First-principles data

We ran DFT (r2SCAN) on a Zn atom (bonded to 3 O; 3.94 Å from the defect) at an O vacancy (charge +2; the missing O was bonded to 1 In and 3 Zn; nearest metals Zn at 2.0 Å, Zn at 2.2 Å, In at 2.4 Å, Zn at 2.7 Å and Zn at 3.3 Å) in amorphous ternary oxide containing indium and zinc in a mole ratio of 1 to 2 (remark: such values missed their lab check; a learned potential made the glass; includes a lasting rearrangement of the glass) and found that its quadrupole coupling C_Q of ⁶⁷Zn is 48.9 MHz and its field-gradient asymmetry η is 0.20.
We ran HSE06 on r2SCAN geometries on a Zn atom (bonded to 4 O; 3.91 Å from the defect) at an O vacancy holding two H (charge 0; as two H on metals; the missing O was bonded to 2 In and 2 Zn; nearest metals Zn at 2.1 Å, Zn at 2.2 Å, In at 2.2 Å, In at 2.5 Å and Zn at 3.5 Å) in amorphous phase of In-Ga-Zn-O with 1:1:2 cation stoichiometry (remark: such values missed their lab check; a learned potential made the glass) and found that its quadrupole coupling C_Q of ⁶⁷Zn is -12.1 MHz.
We ran DFT (r2SCAN) on a Zn atom (bonded to 4 O at 1.93 to 2.07 Å) in amorphous phase of In-Ga-Zn-O with 3:1:2 cation stoichiometry (defect-free, quenched sample 3) (remark: such values missed their lab check; a learned potential made the glass) and found that its quadrupole coupling C_Q of ⁶⁷Zn is -21.0 MHz and its field-gradient asymmetry η is 0.82.
When a Zn atom (bonded to 4 O at 1.90 to 2.07 Å) in amorphous InGaZnO4 of low density (4.75 g/cm³) (defect-free, quenched sample 5) is calculated with HSE06 on r2SCAN geometries (remark: such values missed their lab check; a learned potential made the glass), the quadrupole coupling C_Q of ⁶⁷Zn is -23.1 MHz.
We ran DFT (r2SCAN) on a Zn atom (bonded to 4 O at 1.90 to 2.08 Å) in amorphous ternary oxide containing gallium and zinc in a mole ratio of 1 to 5 (defect-free, quenched sample 2) (remark: such values missed their lab check; a learned potential made the glass) and found that its quadrupole coupling C_Q of ⁶⁷Zn is 27.0 MHz and its field-gradient asymmetry η is 0.41.
When a Zn atom (bonded to 4 O; 3.73 Å from the defect) at an O vacancy (charge +2; the missing O was bonded to 1 In and 2 Ga; nearest metals In at 1.8 Å, Ga at 1.9 Å, Ga at 2.2 Å, Ga at 3.5 Å and Zn at 3.7 Å) in amorphous In-Ga-Zn oxide (In:Ga:Zn = 1:2:1) is calculated with LAK on r2SCAN geometries (remark: such values missed their lab check; a learned potential made the glass; includes a lasting rearrangement of the glass), the quadrupole coupling C_Q of ⁶⁷Zn is 35.4 MHz.
We ran LAK on r2SCAN geometries on a Zn atom (bonded to 5 O; 2.65 Å from the defect) at an O vacancy (charge +2; the missing O was bonded to 2 In and 1 Ga; nearest metals In at 2.2 Å, Ga at 2.7 Å, Zn at 2.7 Å, In at 2.7 Å and Zn at 3.0 Å) in amorphous phase of In-Ga-Zn-O with 2:1:1 cation stoichiometry (remark: such values missed their lab check; a learned potential made the glass) and found that its quadrupole coupling C_Q of ⁶⁷Zn is 7.3 MHz.
We ran LAK on r2SCAN geometries on a Zn atom (bonded to 3 O; to 4 O without the defect; 3.84 Å from the defect) at interstitial H (charge -1; as a hydroxyl; nearest metals Zn at 2.5 Å, In at 2.7 Å, Ga at 2.7 Å, Ga at 2.9 Å and Ga at 3.0 Å) in amorphous In-Ga-Zn oxide (In:Ga:Zn = 2:1:2) (remark: such values missed their lab check; a learned potential made the glass; it may ionize in a larger cell; metals trap two of the electrons, and in HSE06 such forms are almost never as stable as charge +1; includes a lasting rearrangement of the glass; the sign means little, as η is near 1) and found that its quadrupole coupling C_Q of ⁶⁷Zn is 17.2 MHz.
We ran HSE06 on r2SCAN geometries on a Zn atom (bonded to 4 O at 1.95 to 2.02 Å) in amorphous phase of In-Ga-Zn-O with 1:1:4 cation stoichiometry (defect-free, quenched sample 4) (remark: such values missed their lab check; a learned potential made the glass) and found that its quadrupole coupling C_Q of ⁶⁷Zn is -20.2 MHz.
We ran HSE06 on r2SCAN geometries on a Zn atom (bonded to 4 O; to 5 O without the defect; 3.02 Å from the defect) at an O vacancy holding two H (charge +2; as one H on metal and a hydroxyl; the missing O was bonded to 1 In and 3 Zn; nearest metals Zn at 1.9 Å, Zn at 1.9 Å, In at 2.4 Å, Zn at 2.5 Å and Zn at 3.0 Å) in amorphous ternary oxide containing indium and zinc in a mole ratio of 1 to 3 (remark: such values missed their lab check; a learned potential made the glass) and found that its quadrupole coupling C_Q of ⁶⁷Zn is 17.8 MHz.
When a Zn atom (neighbours O at 1.98, 1.99 and 2.13 Å; H at 1.63 Å; nearest metal Ga at 2.97 Å; 1.63 Å from the defect) at interstitial H (charge -1; as H on metal; nearest metals Zn at 1.6 Å, Ga at 1.8 Å, Zn at 2.8 Å, Zn at 2.9 Å and Ga at 2.9 Å) in amorphous phase of In-Ga-Zn-O with 1:3:2 cation stoichiometry is calculated with LAK on r2SCAN geometries (remark: such values missed their lab check; a learned potential made the glass; usually not the lowest form at this charge), the quadrupole coupling C_Q of ⁶⁷Zn is 22.5 MHz and the field-gradient asymmetry η is 0.27.
When a Zn atom (bonded to 4 O and 1 H; to 4 O without the defect; 1.74 Å from the defect) at an O vacancy holding one H (charge -1; as H on metal; the missing O was bonded to 1 In and 3 Zn; nearest metals Zn at 1.8 Å, Zn at 2.1 Å, In at 2.2 Å, Zn at 2.4 Å and Zn at 3.3 Å) in amorphous ternary oxide containing indium and zinc in a mole ratio of 1 to 1 is calculated with LAK on r2SCAN geometries (remark: such values missed their lab check; a learned potential made the glass; it may ionize in a larger cell; metals trap two of the electrons, and in HSE06 such forms are almost never as stable as charge +1), the quadrupole coupling C_Q of ⁶⁷Zn is 15.4 MHz.
When a Zn atom (bonded to 5 O; 3.90 Å from the defect) at an O vacancy (charge +2; the missing O was bonded to 2 In and 2 Zn; nearest metals In at 1.8 Å, Zn at 2.2 Å, Zn at 2.5 Å, In at 2.9 Å and Zn at 3.2 Å) in amorphous In-Zn oxide (In:Zn = 1:5) is calculated with HSE06 on r2SCAN geometries (remark: such values missed their lab check; a learned potential made the glass), the quadrupole coupling C_Q of ⁶⁷Zn is -17.4 MHz.
We ran DFT (r2SCAN) on a Zn atom (bonded to 4 O; 2.50 Å from the defect) at an O vacancy holding two H (charge 0; as two H on metals; the missing O was bonded to 3 In and 1 Ga; nearest metals Ga at 1.8 Å, In at 2.3 Å, In at 2.7 Å, In at 2.7 Å and In at 3.4 Å) in amorphous phase of In-Ga-Zn-O with 3:1:1 cation stoichiometry (remark: such values missed their lab check; a learned potential made the glass) and found that its quadrupole coupling C_Q of ⁶⁷Zn is -27.0 MHz and its field-gradient asymmetry η is 0.41.
We ran HSE06 on r2SCAN geometries on a Zn atom (bonded to 5 O at 1.88 to 2.42 Å) in amorphous ternary oxide containing gallium and zinc in a mole ratio of 1 to 2 (defect-free, quenched sample 1) (remark: such values missed their lab check; a learned potential made the glass) and found that its quadrupole coupling C_Q of ⁶⁷Zn is -33.8 MHz.
We ran DFT (r2SCAN) on a Zn atom (bonded to 4 O; to 5 O without the defect; 2.01 Å from the defect) at an O vacancy (charge 0; the missing O was bonded to 1 Ga and 3 Zn; nearest metals Zn at 1.5 Å, Ga at 1.5 Å, Zn at 2.0 Å, Zn at 2.3 Å and Zn at 3.4 Å) in amorphous phase of In-Ga-Zn-O with 1:3:6 cation stoichiometry (remark: such values missed their lab check; a learned potential made the glass) and found that its quadrupole coupling C_Q of ⁶⁷Zn is 31.0 MHz and its field-gradient asymmetry η is 0.34.
When a Zn atom (bonded to 4 O; 3.97 Å from the defect) at an O vacancy holding two H (charge 0; as two H on metals; the missing O was bonded to 3 In and 1 Zn; nearest metals In at 2.0 Å, In at 2.5 Å, Zn at 2.5 Å, In at 2.7 Å and In at 2.8 Å) in amorphous In-Ga-Zn oxide (In:Ga:Zn = 5:1:3) is calculated with HSE06 on r2SCAN geometries (remark: such values missed their lab check; a learned potential made the glass; includes a lasting rearrangement of the glass), the quadrupole coupling C_Q of ⁶⁷Zn is 18.8 MHz.
When a Zn atom (bonded to 5 O; 2.95 Å from the defect) at interstitial H (charge -1; as a hydroxyl; nearest metals Zn at 2.5 Å, In at 2.7 Å, In at 2.8 Å, Ga at 2.9 Å and Zn at 2.9 Å) in amorphous phase of In-Ga-Zn-O with 2:2:1 cation stoichiometry is calculated with HSE06 on r2SCAN geometries (remark: such values missed their lab check; a learned potential made the glass; it may ionize in a larger cell; metals trap two of the electrons, and in HSE06 such forms are almost never as stable as charge +1; includes a lasting rearrangement of the glass), the quadrupole coupling C_Q of ⁶⁷Zn is -27.3 MHz.
We ran DFT (r2SCAN) on a Zn atom (bonded to 4 O at 1.92 to 2.08 Å) (the lower in coupling of 2 such) in amorphous phase of In-Ga-Zn-O with 5:1:6 cation stoichiometry (defect-free, quenched sample 3) (remark: such values missed their lab check; a learned potential made the glass) and found that its quadrupole coupling C_Q of ⁶⁷Zn is 17.1 MHz and its field-gradient asymmetry η is 0.70.
We ran DFT (r2SCAN) on a Zn atom (bonded to 4 O; 3.97 Å from the defect) at interstitial H (charge -1; as a hydroxyl; nearest metals Ga at 2.2 Å, Ga at 2.4 Å, Zn at 2.4 Å, Zn at 2.6 Å and Zn at 2.7 Å) in amorphous ternary oxide containing gallium and zinc in a mole ratio of 1 to 1 (remark: such values missed their lab check; a learned potential made the glass; metals trap two of the electrons, and in HSE06 such forms are almost never as stable as charge +1; includes a lasting rearrangement of the glass) and found that its quadrupole coupling C_Q of ⁶⁷Zn is 17.9 MHz and its field-gradient asymmetry η is 0.60.
We ran LAK on r2SCAN geometries on a Zn atom (neighbours O at 2.04, 2.04, 2.07 and 2.20 Å; H at 1.72 Å; nearest metal Zn at 2.86 Å; 1.72 Å from the defect) at an O vacancy holding two H (charge +2; as one H on metal and a hydroxyl; the missing O was bonded to 2 In and 2 Zn; nearest metals In at 2.0 Å, Zn at 2.1 Å, In at 2.7 Å, Zn at 3.3 Å and Zn at 3.4 Å) in amorphous ternary oxide containing indium and zinc in a mole ratio of 2 to 1 (remark: such values missed their lab check; a learned potential made the glass) and found that its quadrupole coupling C_Q of ⁶⁷Zn is -15.0 MHz and its field-gradient asymmetry η is 0.43.